DFT results

rev-vdW-DF2 predicts that CHCHCCHO* + O* -> CHCHCCO* + OH* on Ru (10-15) (remark: this method missed its lab check) has a ΔE‡ from the separately adsorbed reactants of 1.85 eV.

rev-vdW-DF2 predicts that cyclo[C(CCH)CHCHCHCHCH]_ad + O_ad → cyclo[C(CCH)CCHCHCHCH]_ad + OH_ad on the (110) surface of Mo (remark: this method missed its lab check) has a ΔE‡ from the separately adsorbed reactants of 1.75 eV.